{"formula": "Sn3GeO4", "sg": "R3", "xc": "TASK", "computed Eg,dir^TASK − Eg,fund^TASK [eV]": 0.06}
{"formula": "CaBeO2", "sg": "I-42d", "xc": "TASK", "computed Eg,dir^TASK − Eg,fund^TASK [eV]": 0.00}
{"formula": "ZrNH", "sg": "Pnma", "xc": "TASK", "computed Eg,dir^TASK − Eg,fund^TASK [eV]": 0.00}
{"formula": "InGaP2", "sg": "P-4m2", "xc": "TASK", "computed Eg,dir^TASK − Eg,fund^TASK [eV]": 0.00}
{"formula": "InGa2Se3S", "sg": "Cc", "xc": "TASK", "computed Eg,dir^TASK − Eg,fund^TASK [eV]": 0.06}
{"formula": "Na2InIrS4", "sg": "R-3m", "xc": "TASK", "computed Eg,dir^TASK − Eg,fund^TASK [eV]": 0.08}